DFT results

We ran r2SCAN meta-GGA on an O atom (bonded to 2 In and 2 Zn; 3.52 Å from the defect) at an O vacancy (charge 0; the missing O was bonded to 1 In, 2 Ga and 1 Zn; nearest metals Zn at 1.7 Å, Ga at 1.8 Å, Ga at 1.9 Å, In at 2.5 Å and Zn at 3.7 Å) in low-density amorphous structure of InGaZnO4 at 5.24 grams per cubic centimetre (remark: such values missed their lab check; a learned potential made the glass) and found that its ¹⁷O C_Q is -3.36 MHz and its EFG asymmetry parameter η is 0.86.